crystal; symmetry; case; method; result
SrCu₂Ga; No. 166; -; PBEsol; E_form -0.25 eV per atom
Sn5P3F2; R-3m; -; r2SCAN; E_form -0.61 eV per atom
Hf₃Rh₃Ge₂Si; No. 189; -; r2SCAN; "ρ 11.72 g/cc; ΔE vs. competing phases 4 meV/atom; cohesive energy (E_coh) 6.31 eV per atom; density of states at the Fermi level 0.63 per eV per atom"
IrAl₂Si; No. 194; -; r2SCAN; calculated band-gap energy 0.00 eV
Y₂TcH₆; No. 225; -; r2SCAN; "ρ 5.19 g/cc; ΔE vs. competing phases 19 meV/atom; cohesive energy (E_coh) 3.78 eV per atom; density of states at the Fermi level 0.38 per eV per atom"
Fe₄ZnB₄; No. 115; -; PBEsol, at 300 K with vibrations; finite-temperature volume V at 300 K (DFT-PBEsol, vibrations included) 8.48 Å³/atom
PaNpCo2; P2221; -; r2SCAN; "majority-minus-minority spin polarisation of the current 0.0 %; ωp,min over all directions 0.91 eV; plasma frequency maximized over polarization directions 1.56 eV; ρ × λ 30.5 10⁻¹⁶ Ω m²; (ρλ)_min (best transport axis) 22.5 10⁻¹⁶ Ω m²; product of bulk resistivity and mean free path along the least favourable axis 53.1 10⁻¹⁶ Ω m²"
Bi₃SnO₇; No. 1; spin-restricted; r²SCAN+rVV10; E_form -1.46 eV per atom
Hg3V2O8; P21/c; -; r²SCAN+rVV10; mean atomic volume 15.1 Å³/atom
LiCdSb; F-43m; -; r2SCAN; mean atomic volume 24.9 Å³/atom
KAcO₂; No. 166; -; HSE06; E_form -2.59 eV per atom
SrMgH₄; No. 36; -; r2SCAN; mean atomic volume 12.4 Å³/atom
NaMgAs; No. 129; -; r²SCAN+rVV10; "calculated EP at the smallest direct gap 7.41 eV; calculated offset of the absorption edge above Eg 0.05 eV"
Nb₂Mo₂O₁₁; No. 12; -; r²SCAN+D4; static k value 16.5
beta-Zn₂(SeO₃)Cl₂; -; -; HSE06; calculated smallest direct band-gap energy Eg,dir 5.69 eV
Na2TaNbO6; R3; -; r2SCAN; magnetization M 0.00 μB/atom